DFT results

crystal	system	functional	remark	result
a free-standing (111) film of 5 cation layers cut from monoclinic (P21/c) ZrO2	with 3 HCl taken up on each face per 49 Å² cell	r²SCAN+rVV10	not checked against measurements; sensitive to the arrangement of H; the k-mesh can miss a band edge	average ionization potential of the two surfaces 7.77 eV; mean electron affinity of the two faces 4.00 eV; calculated bandgap (counting any surface states) 3.8 eV
a free-standing (011) film of 8 cation layers cut from monoclinic (P21/c) HfO2	with 3 HF taken up on each face per 37 Å² cell	r²SCAN+rVV10	not checked against measurements; sensitive to the arrangement of H; the k-mesh can miss a band edge	average ionization potential of the two surfaces 7.87 eV; mean electron affinity of the two faces 3.10 eV; calculated bandgap (counting any surface states) 4.8 eV
freestanding Hf₀.₅Zr₀.₅O₂ membrane with (1̄11) faces and 5 cation layers, derived from the monoclinic P21/c polymorph	Hf and Zr in alternate planes, with 1 H2O taken up on each face per 44 Å² cell	one-shot HSE06 on r²SCAN+rVV10 orbitals and geometries	this method missed its lab check; sensitive to the arrangement of H; the k-mesh can miss a band edge	ionization energy from the bulk VBM at the surface with the higher vacuum level 7.75 eV; bulk-referenced ionization potential on the side with the lower vacuum level 7.18 eV